crystal  functional  remark  0 K thermochemical limit for the reaction [eV]
the gas-phase ion-pair formation e⁻ + Ge(OAc)2 → Ge(OAc)⁺ + OAc⁻ + e⁻  r2SCAN-D4//ωB97X-D3(BJ)  not checked against measurements  7.88